DFT results

Task: estimate the LDA result for the (010) surface of In2Al3P3As2 in Imm2 (8.1 Å film).
Answer: VBM depth below vacuum 5.27 eV

Task: estimate the HISS result for a (010)-oriented KGeF<sub>2</sub>Cl surface in P2<sub>1</sub>/m (film 11.7 angstroms in thickness).
Answer: VBM depth below vacuum 7.14 eV